Computed values

Calculations on VMoSe4 (space group P-6m2) with SevenNet-l3i5 (machine-learned potential) (remark: doubtful: it includes the strain energy of another functional's geometry) yield a ΔHf of -0.7 eV atom⁻¹. Calculations on ZrTi3Si4 (space group Cc) (+1.5% biaxial strain in the (001) plane, other dimensions held) with DFT-PBE yield a calculated electronic band gap of 0.0 eV. Calculations on MnFe2Pd4Pt5 (space group Pmm2) (ε_[010] = +2%, uniaxial) with DFT-PBEsol yield a net magnetization of 1.1 μ_B/atom. Calculations on HfVO4 (space group P2_1) (biaxial ε∥ = +2%, (010) plane) with DFT-PBE yield a unit-cell parameter a of 5.708 Å, a length of lattice vector b of 4.653 Å, a cell parameter along the c axis of 5.746 Å, a density of 6.971 g/cm³, an average nearest-neighbor distance of 1.912 Å and a minimum first-shell coordination distance d_min of V of 1.797 Å.